First-principles data

trigonal NaLa (space group P$\bar{3}$m1), face: (0 0 1)
functional: DFT-r2SCAN
{0001} Wulff area fraction: 51 %

hexagonal Eu$_{2}$Ir$_{2}$Br (space group P$\bar{6}$m2)
functional: DFT-r2SCAN
{0001} Wulff area fraction: 48 %